Calculated properties

Cl at the coincidence boundary between Mo (110) and 3C-SiC (111) terminated by Si (ground-state solute site, one solute per 0.84 nm² of interface, lattice-matched at 6:5 surface cells with a 19.5° twist, SiC strained by 2.3% and 0.2%) was studied in r²SCAN (remark: an idealized interface, with no sites tried inside the SiC), where its solute-to-nearest-Mo distance for the Cl solute equals 2.43 Å, its solute-to-nearest-Si distance for the Cl solute equals 2.84 Å, its solute-to-nearest-C distance for the Cl solute equals 3.11 Å, its Bader charge on the Cl solute atom equals -0.76 e, its magnetic moment of the Cl solute (Hirshfeld) equals 0.00 μ_B and its site volume of the Cl solute from Voronoi tessellation equals 17.2 Å³. Within r²SCAN, Cl at the Σ13 (431)[-111] STGB in bcc Mo (ground-state solute position, one solute per 1.01 nm² of boundary) is found to have a solute-to-nearest-Mo distance for the Cl solute of 2.30 Å, a Bader charge on the Cl solute atom of -0.98 e and a site volume of the Cl solute from Voronoi tessellation of 13.5 Å³.